Formula; Symmetry; Case; expt.; Theory; Remark; Highest zone-center phonon frequency [cm⁻¹]
AlAuSr2; R3m; -; -; PET-OMat-S (machine-learned potential); without LO-TO splitting; 244
magnesium boron nitride (Mg3BN3); P6_3/m; -; -; PET-OMat-S (machine-learned potential); without LO-TO splitting; 990
SrLiAs; P4/nmm; -; -; LDA; without LO-TO splitting; 401
dimolybdenum nitride (Mo2N); R-3m; -; -; HISS; without LO-TO splitting; 687
ZrTiSr2O6; C2/m; -; -; HISS; without LO-TO splitting; 861
platinum(IV) oxide (PtO2); P-3m1; constrained to the NiO2 lattice; unstrained PtO2 (α, P-3m1): highest zone-centre phonon = 560 cm⁻¹ (Eg, highest of Raman-active modes only, Raman scattering); LDA; "doubtful: it relaxed to a cell whose proportions differ from the given one's by over 8%; without LO-TO splitting"; 634
Ag3AsSe4; P-43m; -; -; HSE06; without LO-TO splitting; 265
In2Ga4NP4As; P1; -; -; PBEsol; without LO-TO splitting; 537